Computed values

Calculations on orthorhombic La2Cd4Zn2GaSn (C222) with r²SCAN yield a lowest zone-center optical phonon frequency (negative if imaginary) of -30.33 cm-1.